PBEsol on HSE06 geometries gives the Y(Hf) defect in o-HfO2 (Pca21, No. 29) (charge 0, spin 1/2, about C1 symmetry, nucleus: Y with 7 O at 2.15 to 2.43 Å, part of the defect, 4.67 Å from the atom with the most spin) (remark: a lower, rearranged state exists; the defect's images may have set the spin's place; the electron may be partly the host's own) a net spin on the atom (in its Voronoi cell) of 0.004 electrons.

HSE06 on r²SCAN geometries gives an In atom (bonded to 6 O; 3.39 Å from the defect) at an O vacancy with one H 3.3 Å away (charge -1; as H on metal; the missing O was bonded to 3 In; the metals nearest to the vacant site are In at 1.4 Å, In at 1.9 Å, In at 2.3 Å, In at 3.1 Å and In at 3.8 Å) in am-In2O3 (remark: such values missed their lab check, which had only other elements; a learned potential made the glass; metals trap two of the electrons, and in HSE06 such forms are almost never as stable as charge +1) a quadrupole coupling C_Q of ¹¹⁵In of 287 MHz.

r²SCAN predicts that the (001) surface of NbAs (I41md, No. 109) (NbAs-type structure, 17.6 Å slab, relaxed in the 1×1 cell, cut between atomic planes 1.97 Å apart, with Nb outermost on one side and As on the other, on the side cut with Nb outermost, for the outermost As atom) (remark: r2SCAN probably overstates the clean faces' magnetism; the clean faces are a reconstruction, which may need heat to form) has an outward displacement from the bulk site of 0.79 Å, a lateral displacement from the bulk site of 1.73 Å, a Bader charge of -0.98 e and a shortest As-Nb distance of 2.642 Å.

r²SCAN-D4/SMD//B3LYP-D4 predicts that Si–Ge bond cleavage in Si(OH)3-Ge(SiH3)3 (a cluster model of SiGe) by HF2⁻ in aqueous solution (1 M etchant, 3 more waters treated explicitly, associative channel) (remark: this method missed its lab check) has a Gibbs energy of the reactant complex relative to the separated reactants (25 °C) of 1.1 kJ/mol, a Gibbs energy of the first transition state relative to the separated reactants (Si-F forms and H transfer, 25 °C) of 38.5 kJ/mol, a Gibbs energy of the first intermediate relative to the separated reactants (adduct, 25 °C) of 18.7 kJ/mol, a Gibbs energy of the second intermediate relative to the separated reactants (with the bond broken and a new group on the center, 25 °C) of -28.2 kJ/mol, a Gibbs energy of the third transition state relative to the separated reactants (H transfer, 25 °C) of -11.8 kJ/mol and a Gibbs energy of the product complex relative to the separated reactants (25 °C) of -91.1 kJ/mol.

r²SCAN+rVV10 gives monoclinic (P21/c) ZrO2 with Eu on 6.25% of the cation sites and compensating vacancies on 1.56% of the O sites (stress-free, one quasi-random Zr30Eu2O63 cell) a mean static permittivity (at fixed strain) of 19.5, a lowest principal static permittivity (at fixed strain) of 16.4, a middle principal static permittivity (at fixed strain) of 20.2 and a highest principal static permittivity (at fixed strain) of 22.0.

r²SCAN+rVV10 predicts that initially bare Pd(111), after adsorbing 7.6 F per nm² (0.79 nm² cell) (remark: a rebuilt layer, which a real surface needn't reach; from a provisional projection; its electronic state is in doubt; r2SCAN+rVV10's magnetism here may be an artefact) has a mean ICOHP of the intact back bonds to Pd before the modification (lifted surface Pd bonded to 4 F of the added atoms) of -0.96 eV and a mean ICOHP of the intact back bonds to Pd after the modification (lifted surface Pd bonded to 4 F of the added atoms) of -0.20 eV.

r²SCAN predicts that a Zn atom (bonded to 5 O at 2.01 to 2.23 Å) in amorphous In-Ga-Zn oxide (In:Ga:Zn = 5:1:3) (defect-free, quenched sample 5) (remark: such values missed their lab check; a learned potential made the glass) has a quadrupole coupling C_Q of ⁶⁷Zn of 8.9 MHz and a field-gradient asymmetry η of 0.71.

DD-r²SCAN gives a V(O)-V(O) pair in alpha-quartz SiO2 (P3221, No. 154) (total magnetic moment 1 μB for q = +3 and 0 μB for q = +2, metastable configuration at q = +2) (remark: one charge is never the lowest (negative U); an unsure charge correction; such values missed their lab check) a vertical emission energy if radiative (electron capture at charge +3) of 3.85 eV, a vertical photoionization energy (electron release from charge +2) of 8.73 eV, a vertical emission energy if radiative (hole capture at charge +2) of 1.85 eV and a vertical photoionization energy (hole release from charge +3) of 6.73 eV.

HSE06 ΔSCF on r²SCAN+rVV10 geometries predicts that a surface Si atom (bonded to 4 Si, and to Ni of the adsorbate; 1.1 Å below the adsorbate-free surface's top heavy atom) beside the adsorbed product of the step Si-H* + Ni(acac)2 → Si-Ni(acac)* + Hacac on silicon (100) surface in the 2×1 reconstruction with one hydrogen atom bonded to each dimer atom (adsorbed at a surface density of 0.85 × 10¹⁴ per cm²) (remark: its lab check passed, but had no case like this; the product may have lower forms) has a core-level Si 2p3/2 binding energy (from the vacuum level of the adsorbate-free surface, calibrated to one measured line) of 103.97 eV and a core-level Si 2p3/2 binding-energy shift (relative to the substrate's own line) of 0.06 eV.

RPBE on r²SCAN geometries gives the Co(Ni) defect in Ni2Al3 (P-3m1, No. 164) (remark: not checked against measurements) a solution energy (against bulk Co and bulk Ni) of 0.36 eV.

r²SCAN ΔSCF gives an O atom (of a hydroxyl; neighbours Ga at 1.83 Å (which has 4 O), Zn at 1.98 Å (4 O); H at 1.002 Å; 1.0 Å from the defect) at an O vacancy holding two H (charge +2; as one H on metal and a hydroxyl; the missing O was bonded to 2 Ga and 1 Zn; nearest metals Ga at 1.9 Å, Ga at 1.9 Å, Ga at 2.9 Å, Zn at 3.0 Å and Zn at 3.3 Å) in amorphous ternary oxide containing gallium and zinc in a mole ratio of 1 to 2 (remark: a learned potential made the glass; without the cell's charged background, about 0.2 eV higher per unit of positive charge) a core-level O 1s binding-energy shift (relative to its element's mean in the defect-free film) of 1.14 eV.

HSE06 ΔSCF on r²SCAN geometries gives an In atom (neighbours O at 1.99, 2.02, 2.07 and 2.08 Å; nearest metal In at 3.25 Å; 2.17 Å from the defect) at an O vacancy (charge +2; the missing O was bonded to 3 In; nearest metals In at 1.9 Å, In at 2.0 Å, In at 2.2 Å, In at 3.7 Å and In at 3.9 Å) in amorphous ternary oxide containing indium and zinc in a mole ratio of 5 to 1 (remark: not checked against measurements; a learned potential made the glass; without the cell's charged background, about 0.2 eV higher per unit of positive charge) a core-level In 3d binding-energy shift (relative to its element's mean in the defect-free film) of 0.51 eV.